Calculated properties

Within PBEsol ΔSCF on r2SCAN+rVV10 geometries, a C atom (in C3H9O4Si; bonded to 3 H and C) of the adsorbed product of the step O-SiHMe(OEt)* + O3 → O-SiMe(OEt)(OOOH)* (earlier: SiHMe(OEt)2 binds at O-H and loses OEt as EtOH) on α-cristobalite SiO2(101) surface with 4.9 single silanol groups per nm² (at a coverage of 0.61/nm²) (remark: its lab check passed, but had no case like this; the product may have lower forms) is found to have a C 1s binding energy (referenced to the vacuum level of the adsorbate-free surface, calibrated to one measured line) of 290.50 eV.